Calculated properties

[r2SCAN with half a core hole] non-crystalline In-Ga oxide of metal composition In:Ga = 2:1, O atom (neighbours In at 2.05 Å (which has 4 O), Ga at 2.16 Å (5 O), In at 2.19 Å (5 O), In at 2.53 Å (6 O)), no defects, quench #6, broadening = 1 eV, energy calibrated to expt. ZnO peak (remark: not checked against measurements; a learned potential made the glass): oxygen K-edge photoabsorption cross section at peak 1 of 4 = 1.16 Mb, σ_peak (O K-edge, 2nd of 4 peaks) = 0.92 Mb, O K-edge NEXAFS cross section at the 3rd of 4 maxima = 0.79 Mb, O K-edge NEXAFS peak height (absolute cross section, 4th of 4 peaks) = 0.42 Mb
[r2SCAN with half a core hole] amorphous Ga-Zn oxide (Ga:Zn = 2:1), O atom (neighbours Ga at 1.81 Å (which has 4 O), Ga at 1.83 Å (4 O), Zn at 2.04 Å (5 O)), defect-free, quenched sample 7, 1 eV broadening, energy scale calibrated to ZnO's measured peak (remark: not checked against measurements; a learned potential made the glass): oxygen K-edge photoabsorption cross section at peak 1 of 2 = 1.15 Mb, σ_peak (O K-edge, 2nd of 2 peaks) = 0.44 Mb